Formula, Space group, Functional, Remark, Mixing energy relative to TiAuIn2 and ZrAuIn2 in the P4/mmm structure [meV per atom]
ZrTiAu2In4, Cmmm, vdW-DF2, doubtful: it includes the strain energy of another functional's geometry, 2.928